DFT results

| crystal | symmetry | theory | DOS within ~0.2 eV of EF [states/eV per atom] | spin polarisation in the vicinity of the Fermi level [%] | largest on-site spin moment [μ_B] |
|---|---|---|---|---|---|
| Ru3Co5 | Pmm2 | WC | 1.201 | -3.74 | 1.614 |